When CdScInO4(11-20) (R3m, rhombohedral) (5.2 Å slab) is calculated with HSE06+D3(BJ), the computed electronic band gap is 2.62 eV.
We ran GLLB-SC on zinc-blende cadmium(II) sulfide(110) (F-43m, cubic) (4.2 Å slab) and found that its computed electronic band gap is 3.80 eV. Experiment gives bulk CdS (sphalerite, F-43m) a band gap of 2.42 eV (298 K).
When MnOF (Pnma, orthorhombic) is calculated with PBE+U, the computed electronic band gap is 0.52 eV.
We ran HSE06 on InGaAlAs3(100) (Imm2, orthorhombic) (6.2 Å slab) and found that its computed electronic band gap is 0.86 eV.